DFT results

With LDA, we obtain for a rock-salt MgO supercell with 2 of its 16 Mg atoms replaced by Zn (one quasi-random cell, stress-free, space group Fmmm, pseudocubic axes a ≤ b ≤ c) (remark: the same calculation in PBEsol on the r2SCAN+rVV10 structure missed its lab check) an optical relative permittivity parallel to a of 3.30, an optical dielectric constant along the b axis of 3.30 and a high-frequency dielectric constant along c of 3.30. With PBEsol on r2SCAN+rVV10 geometries, we obtain for perovskite BaTiO₃:La,Sc (4 La_Ba + 4 Sc_Ti per 8 f.u.) (single SQS, fully relaxed, space group Cc, pseudocubic a ≤ b ≤ c) (remark: this method missed its lab check) an optical relative permittivity parallel to a of 5.51, an optical dielectric constant along the b axis of 5.51 and a high-frequency dielectric constant along c of 5.60. With PBEsol on r2SCAN+rVV10 geometries, we obtain for a periodic anatase TiO₂/SiO₂ (100) heterostructure (2 and 1 cation planes in turn, stress-free, space group P1, the ideal anatase cell's axes) (remark: this method missed its lab check) an optical relative permittivity parallel to a of 5.40, an optical dielectric constant along the b axis of 5.54 and a high-frequency dielectric constant along c of 5.11. Calculations on perovskite BaZrO3 with 2 Bi for Ba and 1 Ba vacancy in 8 formula units (lowest arrangement found, stress-free, space group P4mm, pseudocubic axes a ≤ b ≤ c) with PBEsol on r2SCAN+rVV10 geometries (remark: this method missed its lab check) yield an optical relative permittivity parallel to a of 4.97, an optical dielectric constant along the b axis of 4.97 and a high-frequency dielectric constant along c of 4.98.